With HSE06, we obtain for SrAgF4 in I4/mcm a computed least direct gap of 3.21 eV. Calculations on Cs2LiEuI6 in Fm-3m with HSE06 yield a computed least direct gap of 0.46 eV.